## tetragonal zinc germanium arsenide (ZnGeAs₂) [P4̄m2]
r2SCAN meta-GGA results
reflection dip wavelength λ_dip: 580 nm
reflectance R(λ_dip): 33 %

## rhombohedral Pt₂ScSr [R3̄m]
r2SCAN meta-GGA results
reflection dip wavelength λ_dip: 630 nm
reflectance R(λ_dip): 49 %

## hexagonal Nb₃Bi₂S₆ [P6₃/mcm]
r2SCAN meta-GGA results
reflection dip wavelength λ_dip: 540 nm
reflectance R(λ_dip): 34 %

## orthorhombic ZnIr₂Hf₃ [Cmmm]
r2SCAN meta-GGA results
reflection dip wavelength λ_dip: 440 nm
reflectance R(λ_dip): 40 %

## ThCr2Si2-type Co₂SrSi₂
r2SCAN meta-GGA results
reflection dip wavelength λ_dip: 420 nm
reflectance R(λ_dip): 38 %

## monoclinic YCeLa₂N₄ [P2/m]
r2SCAN meta-GGA results
reflection dip wavelength λ_dip: 750 nm
reflectance R(λ_dip): 7 %

## tetragonal Cu₃Ca₄Sb₈ [P4̄m2]
r²SCAN+rVV10 results
reflection dip wavelength λ_dip: 440 nm
reflectance R(λ_dip): 23 %

## Ba2NiPtN [P4/mmm]
r2SCAN meta-GGA results
reflection dip wavelength λ_dip: 470 nm
reflectance R(λ_dip): 41 %

## hexagonal In₄Pt₄Dy [P6₃/mmc]
r2SCAN meta-GGA results
reflection dip wavelength λ_dip: 400 nm
reflectance R(λ_dip): 40 %

## cubic ZnNiScY [F4̄3m]
r2SCAN meta-GGA results
reflection dip wavelength λ_dip: 580 nm
reflectance R(λ_dip): 39 %

## monoclinic AlGa₂Sr₂ [C2/m]
r2SCAN meta-GGA results
reflection dip wavelength λ_dip: 420 nm
reflectance R(λ_dip): 42 %

## CaPdCuAs2 [I-4m2]
r2SCAN meta-GGA results
reflection dip wavelength λ_dip: 460 nm
reflectance R(λ_dip): 42 %

## tetragonal AgMnLa₂C [P4/mmm]
r2SCAN meta-GGA results
reflection dip wavelength λ_dip: 660 nm
reflectance R(λ_dip): 42 %

## fcc cobalt
r2SCAN meta-GGA results
reflection dip wavelength λ_dip: 430 nm
reflectance R(λ_dip): 50 %

## orthorhombic CdRh₂Sr₂ [Immm]
r2SCAN meta-GGA results
reflection dip wavelength λ_dip: 450 nm
reflectance R(λ_dip): 46 %

## tetragonal GaSc [P4/mmm]
r2SCAN meta-GGA results
reflection dip wavelength λ_dip: 620 nm
reflectance R(λ_dip): 47 %

## Sc3NiCu2Zn3 [P-62m]
r2SCAN meta-GGA results
reflection dip wavelength λ_dip: 670 nm
reflectance R(λ_dip): 52 %

## CoNi [C2/m]
r2SCAN meta-GGA results
reflection dip wavelength λ_dip: 540 nm
reflectance R(λ_dip): 60 %

## EuMg2Si2 [I4/mmm]
r2SCAN meta-GGA results
reflection dip wavelength λ_dip: 400 nm
reflectance R(λ_dip): 43 %

## orthorhombic GaAuY [Imm2]
r2SCAN meta-GGA results
reflection dip wavelength λ_dip: 430 nm
reflectance R(λ_dip): 40 %

## orthorhombic Au₃SrBa [Cmcm]
r2SCAN meta-GGA results
reflection dip wavelength λ_dip: 490 nm
reflectance R(λ_dip): 36 %

## LaPdGa2 [R-3m]
r2SCAN meta-GGA results
reflection dip wavelength λ_dip: 550 nm
reflectance R(λ_dip): 42 %

## cubic CoMnCrGe [F4̄3m]
r2SCAN meta-GGA results
reflection dip wavelength λ_dip: 450 nm
reflectance R(λ_dip): 46 %

## tetragonal YLa₂As₃ [I4/mmm]
r²SCAN+rVV10 results
reflection dip wavelength λ_dip: 520 nm
reflectance R(λ_dip): 32 %

## cubic Ga₄Pd₄Sr₃ [I4̄3m]
r2SCAN meta-GGA results
reflection dip wavelength λ_dip: 520 nm
reflectance R(λ_dip): 38 %

## BaAu3Si2 [C2/m]
r2SCAN meta-GGA results
reflection dip wavelength λ_dip: 420 nm
reflectance R(λ_dip): 41 %

## cubic thorium monoarsenide (ThAs) [Fm3̄m]
r²SCAN+rVV10 results
reflection dip wavelength λ_dip: 660 nm
reflectance R(λ_dip): 18 %

## orthorhombic AgSr [Pnma]
r2SCAN meta-GGA results
reflection dip wavelength λ_dip: 520 nm
reflectance R(λ_dip): 59 %

## cubic ZnIrRuNb [F4̄3m]
r2SCAN meta-GGA results
reflection dip wavelength λ_dip: 520 nm
reflectance R(λ_dip): 51 %

## monoclinic Ba₅Si₄ [C2/m]
r2SCAN meta-GGA results
reflection dip wavelength λ_dip: 470 nm
reflectance R(λ_dip): 39 %

## orthorhombic ZnMgCa₃ [Cmcm]
r2SCAN meta-GGA results
reflection dip wavelength λ_dip: 490 nm
reflectance R(λ_dip): 42 %

## cubic Ni₁₆Ti₆Si₇ [Fm3̄m]
r2SCAN meta-GGA results
reflection dip wavelength λ_dip: 430 nm
reflectance R(λ_dip): 50 %